According to HSE12, the (110) surface of Y2PdGe (Amm2) (11.5 Å film) has a work function φ of 3.76 eV.
According to GGA-PBEsol, YNi4Sn6 (I-42m) has a cell volume per atom of 19.0 Å³/atom.
According to rev-vdW-DF2, CaPtPdIn (F-43m, #216) (remark: doubtful: it includes the strain energy of another functional's geometry) has a ΔE_f of -0.65 eV atom⁻¹.
At the HSE06 hybrid DFT level, a (0001)-oriented surface of MnPt3 (P63/mmc, #194) (6.8 Å thin film) shows a magnetization M of 1.17 μB/atom.
At the PET-OMAD-S (machine-learned potential) level, a neutral Ti-on-Zr antisite defect (site 2 of 2) in HfZr2Ti2N5 (I4mm, #107) (50-atom supercell, referenced to the pure elements) shows a defect formation enthalpy ΔH_f of 0.01 eV.
According to optB88-vdW, a (010)-oriented surface of FeIr4Rh3 (C2/m, #12) (6.7 Å thin film) (remark: doubtful: it includes the strain energy of another functional's geometry) has a surface energy γ of 3.06 J/m2.
According to PET-MAD-S 1.6 (machine-learned potential), Cd4ZnTe5 (Cm) has a lowest zone-centre optic mode frequency (negative when imaginary) of 30.44 cm^-1.
According to optB88-vdW, a (100)-oriented surface of SrRhGa (P4/nmm, #129) (4.4 Å thin film) (remark: doubtful: it includes the strain energy of another functional's geometry) has a surface energy γ of 1.05 J/m2.
At the r2SCAN meta-GGA level, CdBiO3 (R3, #146) shows a cell volume per atom of 14.4 Å³/atom.
According to HSE06 hybrid DFT, SrMgPd (Pnma, #62) has a DOS within ~0.4 eV of E_F of 0.379 states/eV per atom.
According to DFT-LDA, neutral interstitial O in InGa3Al3Sb7 (P1, #1) (28-atom supercell, referenced to the pure elements) has a defect formation enthalpy ΔH_f of -2.18 eV.
At the HSE06 hybrid DFT level, neutral interstitial Li in infinite-layer CaCuO2 (32-atom simulation cell) shows a DOS within ~0.4 eV of E_F of 0.120 states/eV per atom.
According to r2SCAN meta-GGA, Ta4Nb3VW4Mo4 (Amm2, #38) has a ΔE_f of -0.10 eV atom⁻¹.
According to r2SCAN meta-GGA, the neutral Y vacancy in LaYInGa (P4mm, #99) (32-atom simulation cell) has a DOS within ~0.4 eV of E_F of 0.604 states/eV per atom.
At the r2SCAN meta-GGA level, an Au-on-Cd substitution (site 1 of 3) in Cd3Zn2S4Te (C2, #5) (on 1 of 9 sublattice sites) shows a lattice constant a of 5.736 Å, a unit cell dimension b of 29.69 Å, a unit cell dimension c of 3.985 Å, an average of the 4 shortest interatomic distances from the doping site of 2.605 Å and a per-atom volume change ΔV/V_0 of -1.085 %.
According to N12, a Ga-on-Si substitution in La3Pd2Si2N3 (I4/mmm, #139) (on 1 of 10 sublattice sites) has a DOS within ~0.4 eV of E_F of 0.368 states/eV per atom.